| crystal | space group | case | experiment | method | remark | result |
|---|---|---|---|---|---|---|
| gas-phase dissociative electron attachment e⁻ + Si(NH2)(NMe2)3 → Si(NH2)(NMe2)2 + NMe2⁻ | - | - | - | r²SCAN-D4//ωB97X-D3(BJ) | not checked against measurements | 0 K thermochemical threshold energy 3.43 eV |
| Si | - | substitutional Ir (Ir_Si), in the q = +1 charge state | - | r²SCAN + T-matrix | not checked against measurements | resonance frequency for phonon scattering 2.3 THz |
| the gas-phase abstraction IrCl3 + H → IrCl2 + HCl | - | - | - | ωB97X-D3(BJ) | - | partial atomic charge (Hirshfeld) on Ir in product 1 0.27 e; H-Cl distance (new bond, second product) 1.28 Å; Mayer bond order between the newly bonded H and Cl atoms in the second product 0.99 |
| a-InGaZnO4 at a low density of 5.53 g/cm³ | - | O atom (neighbours Ga at 1.85 Å (which has 4 O), Zn at 1.86 Å (2 O), Ga at 1.87 Å (4 O); 3.16 Å from the defect) at an O vacancy (charge +1; the missing O was bonded to 2 Ga and 2 Zn; nearest metals Zn at 1.8 Å, Ga at 2.1 Å, Ga at 2.4 Å, Zn at 2.6 Å and Ga at 3.1 Å) | - | HSE06 on r²SCAN geometries | a learned potential made the glass; this form is never the stable one in HSE06 | integrated s spin density within the atom's PAW sphere 0.009 electrons; atomic p spin population (PAW sphere) 0.092 electrons |
| (0001) surface of β-Si3N4 with 6.0 OH and 6.0 NH groups per square nanometre | - | reaction O-H* + HfI4 → O-HfI3* + HI, in-plane cell area 1.50 nm² | - | r²SCAN+rVV10 | not checked against measurements; the slab has a lower form | final-state energy with products adsorbed, relative to reactants at infinite separation -0.76 eV; ΔE, separated reactants → separated products -0.33 eV; E_des of the gaseous product 0.43 eV |
| gas-phase reaction GaCp3 + H2O → GaCp2(OH) + CpH | - | - | - | r²SCAN-D4//PBE0-D3(BJ) | not checked against measurements | ΔH(298 K) of reaction -12.3 kJ mol⁻¹ |
| Al | Fm-3m | V on Al's site at the 1/2⟨110⟩ edge dislocation, Burgers vector 1/2⟨110⟩, line along ⟨112⟩, glide plane (111), one defect per 9.8 Å of line | - | DFT-PBEsol | - | dNN(V) at the dislocation core 2.67 Å; net charge of V at the dislocation core from Löwdin population analysis 0.46 e; separation between the most favourable binding site and the centre of the dislocation core 4.7 Å; excess Voronoi volume of its most stable site in the clean dislocation core -2.4 % |
| wurtzite Al0.67Sc0.33N with B on 8.33% of the cation sites | - | (0001) film at 0% biaxial strain, one quasi-random Al28Sc16B4N48 cell, uniform polarization reversal through the layered hexagonal structure | - | r²SCAN+rVV10 | not checked against measurements | ferroelectric switching barrier 203.1 meV per formula unit; energy of the switched state relative to the initial state, with the dopant sites unchanged 23.2 meV per formula unit |
| Si0.5Ge0.5(100)-(2×1), with one Cl on each dimer atom versus amorphous SiO2 with 4.1 OH per nm² | - | initial uptake of B2H6 with no inhibitor, precursor partial pressure 10 Pa | - | transition-state theory on ωB97M-V//r²SCAN+rVV10 (no better than guessing on published processes) | r2SCAN+rVV10 missed its lab check on sticking probabilities; first steps on ideal surfaces, not a film's selectivity; one patch of a glass that a learned potential made; the limits are for a further step that takes 1 s or no time; the slab has a lower form; this approach missed its lab check on selectivity; uptake on Cl-terminated SiGe may be too low | lower bound of the base-10 logarithm of the relative uptake rate on chlorine-terminated SiGe versus SiO2 at 400 °C -12.4; lower bound of the base-10 logarithm of the relative uptake rate on chlorine-terminated SiGe versus SiO2 at 500 °C -12.5; lower bound of the base-10 logarithm of the relative uptake rate on chlorine-terminated SiGe versus SiO2 at 600 °C -12.6; upper bound on the difference in log10 uptake rate at 400 °C (Cl-terminated SiGe minus SiO2) -7.7; upper bound on the difference in log10 uptake rate at 500 °C (Cl-terminated SiGe minus SiO2) -6.6; upper bound on the difference in log10 uptake rate at 600 °C (Cl-terminated SiGe minus SiO2) -5.8 |
| Rh(CH2CHCH2)2(ads) → Rh(CH2CHCH2)(CH2CHCH)(ads) + H(ads) on the Rh(211) surface | - | - | - | r²SCAN+rVV10//rev-vdW-DF2 | this method puts whole depositions too far uphill; the slab's lower magnetic state isn't used | reaction energy E_rxn, non-interacting separate adsorbates -0.31 eV |
| electron-attachment-induced dissociation of C4F10 gas into the C2F5⁻ anion and neutral C2F5 | - | parent molecule: decafluorobutane | - | PBE0-D3(BJ)//ωB97X-D3(BJ) | not checked against measurements | 0 K thermochemical threshold energy 1.80 eV |
| TiI3 on the Si/Ti-terminated (0001) surface of Ti5Si3 | - | - | - | rev-vdW-DF2 | this method missed its lab check on binding energies | harmonic-oscillator adsorption free energy at 10 Pa, 200 °C -3.50 eV; harmonic-oscillator adsorption free energy at 10 Pa, 300 °C -3.21 eV; harmonic-oscillator adsorption free energy at 10 Pa, 400 °C -2.93 eV |
| zinc-blende GaSb | F-43m | Ge on Sb's site | GaSb (F-43m): defect level above the valence band = 9.5 meV, or 0.0095 eV (for Ge, acceptor, Sb site); GaSb (zincblende, F-43m): defect level above the valence band = 0.009 eV (for Ge, acceptor, approximate) | HSE06 + a hydrogenic model with r²SCAN's band mass | an unsure finite-size correction; spin-orbit coupling matters here, and is left out; not checked against measurements | transition level ε(1−/0) measured from the VBM 0.02 eV; transition level ε(1−/0) measured down from the CBM 0.86 eV |
| clean (110) facet of W | - | reaction Mo(C6H6)2 → Mo(C6H6)* + C6H6* at a full inhibitor layer of acetic acid (bound by AcOH → C2H3O2* + ½ H2; 7.4 per nm²), less one molecule per cell,, 1.48 nm² supercell, gas pressure 10 Pa | - | transition-state theory on optB88-vdW//r²SCAN+rVV10 | not checked against measurements; a lower path may exist; a structure isn't fully relaxed; a surface atom is drawn up, over an unknown barrier; from a constrained structure, not a true saddle; the final products' energy is unknown; the inhibitors move aside, over an unknown barrier; with estimated vibrations | log10 of net reaction events per site per second at 150 °C, disregarding competing reactions -93.5; log10 of net reaction events per site per second at 250 °C, disregarding competing reactions -76.0; log10 of net reaction events per site per second at 350 °C, disregarding competing reactions -64.0 |
| hcp Ru | P63/mmc | Ag migration by the vacancy mechanism, path: the lowest for long-range travel, on Ru's site, paired with a vacancy of Ru | - | DFT (r2SCAN) | a rival form or path lies close; the same calculation in PBEsol missed its lab check | volume of migration, defined as +∂Em/∂p 2.7 Å3; slope of migration energy vs. tensile biaxial strain in the (001) plane -104 meV/%; lowest (signed) strain coefficient of the migration energy among orientations, under uniaxial tension along [100] -72 meV/%; maximum strain derivative of the migration barrier over orientations, uniaxial stress along [100] (tensile strain positive) 8 meV/% |
| monoclinic HfO2(-111) hydroxylated to 2.3 bridged and 2.3 terminal OH groups/nm² | - | F atom (bonded to B) of intact adsorbed BF3, surface coverage 0.76 nm⁻² | - | r²SCAN ΔSCF on r²SCAN+rVV10 geometries | not checked against measurements | F 1s core-level shift (CLS) from the line of F bound to B in gas-phase BF3 -3.35 eV; initial-state component of the F 1s binding energy shift with respect to F bound to B in gaseous BF3 -1.73 eV; electronic relaxation part of the fluorine 1s XPS shift, referenced to F attached to B in BF3 vapour -1.62 eV |
| gas-phase reaction SiH3OCH(CH3)2 → CH3CHCH2 + SiH3OH | - | - | - | r²SCAN-D4//PBE0-D3(BJ) | not checked against measurements | enthalpy change for the reaction at 298 K 65.3 kJ mol⁻¹ |
| V_O with 2 added H near the a-SiO2/a-InGaZnO4 interface | - | within non-crystalline InGaZnO4, 0.8 Å from interface no. 1 | - | HISS | one site in one model; the passivant doesn't stay bonded at the defect; includes a wider rearrangement of the stack; an unsure charge correction; its depth differs with its charge; the same calculation in HSE06 missed its lab check | +4/+2 trap level above the valence band edge of amorphous InGaZnO4 3.42 eV |
| reaction TiH(N(CH3)2)2Cl* + H* → Ti(N(CH3)2)2Cl* + H2* on Al-terminated Al3Ti(110) | - | - | - | rev-vdW-DF2 | the saddle is only one stage's, and another may be higher; DFT didn't follow the whole path | Ti-H separation at the saddle point for the dissociating bond 1.83 Å; forming H–H bond length in the transition state 1.13 Å; magnitude of the imaginary frequency at the transition state in the rigid-slab approximation 772 1/cm; net Bader charge of the adsorbate at the transition state -1.58 e; E_ZPE(TS) − E_ZPE(IS) -0.03 eV |
| 4H-SiC | - | N at an interstitial site complexed with N at an interstitial site (N_i–N_i), 4H polytype, charge 0, C1 symmetry, local vibrational mode: the 4th highest of 5 found about its light atoms | - | DFT (r2SCAN) | may lie within the host's longitudinal optical band | kinetic energy distribution (KED) fraction for one carbon atom 1.46 Å from the defect's nitrogen 0.03 |
| α-Al2O3 | R-3c | vacancy of Al, charge +2, spin 3/2, about C1 symmetry, nucleus: Al with 6 O at 1.82 to 2.00 Å, 3.49 Å from the atom with the most spin | - | PBEsol on HSE06 geometries | a lower, rearranged state exists; the state is in doubt; the isotropic part lacks core polarization | ²⁷Al isotropic hyperfine coupling constant -6.69 MHz; axial part b of the aluminum-27 hyperfine interaction (A∥ = A_iso + 2b) 0.29 MHz |
| gas-phase reaction TiCl3(NHMe) → TiHCl3 + HN=CH2 | - | - | - | CCSD(T)//PBE0-D3(BJ) | not checked against measurements | ΔH(298 K) of reaction 237.6 kJ mol⁻¹ |
| amorphous Ga-Zn oxide (Ga:Zn = 2:1) | - | Ga atom (neighbours O at 1.80, 1.88, 1.88 and 1.90 Å; nearest metal Zn at 3.04 Å), defect-free, quenched sample 2 | - | HSE06 ΔSCF on r²SCAN geometries | not checked against measurements; a learned potential made the glass | Ga 2p binding energy relative to the average for gallium in the defect-free film -0.21 eV |
| the aqueous reaction HF + SiH(GeH3)2(SiH3) → SiF(GeH3)2(SiH3) + H2 | - | undissociated molecules at 1 mol/L in pure water, no explicit solvent | - | PBE0-D3(BJ)/SMD//B3LYP-D4 | checked against only a few measurements; the continuum hydrates HF too weakly | ΔrG(25 °C) -59.4 kJ mol⁻¹ |
| perovskite-type SrTiO3 in which hafnium replaces 1 of the titanium atoms in 4 formula units | - | pseudomorphic (001) layer, equibiaxial strain 0%, crystal symmetry P1, pseudocubic axis convention a ≤ b | - | PBEsol on r²SCAN+rVV10 geometries | this method missed its lab check; for one orientation of the dopants | electronic dielectric constant along a 5.55; clamped-ion permittivity along the b axis 5.56; electronic (ion-clamped) permittivity along c 5.49 |
| TaCl5* + AlCl3* → AlCl4* + TaCl4* step on the (110) surface of Al3Ta with Al termination | - | - | - | RPBE//rev-vdW-DF2 | this method puts whole depositions too far uphill; the program warned about an electronic state | reaction energy E_rxn, non-interacting separate adsorbates -0.61 eV |
| otherwise hydrogen-terminated Si(001) 2x1 surface | - | reaction SnH4(g) → SnH3* + H* (dissociative adsorption) at the two atoms of one dimer (bare Ge and bare Ge), in-plane supercell area 2.36 nm² | - | transition-state theory on ωB97M-V//r²SCAN+rVV10 with a CCSD(T) cluster correction | r2SCAN+rVV10 missed its lab check on barriers | log10 of the rate coefficient in s⁻¹ for crossing the barrier out of the adsorbed state at 800 °C 11.3; log10 of the rate coefficient in s⁻¹ for crossing the barrier out of the adsorbed state at 1000 °C 11.5 |
| pristine (100) surface of TiN | - | tricarbonyl(1,3-cyclohexadiene)ruthenium adsorbed on a full inhibitor layer of butanethiol (bound by BuSH → C4H9S* + ½ H2; 5.6 per nm²), less one molecule per cell,, 1.78 nm² supercell, gas pressure 10 Pa | - | transition-state theory on rev-vdW-DF2//r²SCAN+rVV10 | not checked against measurements; the reference layer relaxed to a lower form; with estimated vibrations | log10(equilibrium coverage) of the molecularly adsorbed species at 250 °C, as a fraction of sites and with reactions neglected -10.8 |
| Al7BN8 | Cm | As on B's site, an ordered alloy | - | DD-RSH-CAM | this charge state isn't settled | shortest As–N bond length, q = +2 1.81 Å; off-centre displacement of the As atom at charge +2 0.05 Å; shortest As–N bond length, q = 0 1.89 Å; off-centre displacement of the As atom at charge 0 0.05 Å; shortest As–N bond length, q = -2 1.96 Å; off-centre displacement of the As atom at charge -2 0.40 Å |
| neutral Mn atom interacting with a neutral Y atom in vacuum | - | lowest electronic state found, unrestricted calculation | - | scalar-relativistic CCSD(T) | unlike r2SCAN's | net unpaired electron count at an internuclear distance of 0.35 Å 0.00; net unpaired electron count at an internuclear distance of 0.45 Å 2; net unpaired electron count at an internuclear distance of 0.5 Å 0.00; net unpaired electron count at an internuclear distance of 1.5 Å 0.00; net unpaired electron count at an internuclear distance of 2.2 Å 4 |
| amorphous SiO2 after drying, with 1.4 free OH/nm² and exposed, strained Si centers | - | Xe atom (in FXe; bonded to F, and to O of the surface) of reacted XeF2 (split into FXe (on O) and F (on Si)), surface coverage 0.69 nm⁻² | - | HSE06 ΔSCF on r²SCAN+rVV10 geometries | its lab check passed, but had no case like this; one small patch, and a learned potential made the glass; the surface is metastable, as it has a lower form; other products may be lower; less sure, as electrons probably drifted into a level that the hole pulls down | Xe 3d5/2 XPS binding energy referred to the vacuum level of the surface before adsorption and calibrated to a single measured peak 678.61 eV |
| gaseous SO | - | name: sulfur monoxide | - | ωB97M-V//ωB97X-D3(BJ) | - | S 3p component of the MO hosting the attached electron after geometry relaxation of the anion 60 %; O 2p component of the MO hosting the attached electron after geometry relaxation of the anion 36 %; contribution from outside the free atoms' occupied shells to the extra electron's orbital in the optimised anion 4 %; root-mean-square radius of the excess electron's orbital at the optimized anion geometry 1.6 Å |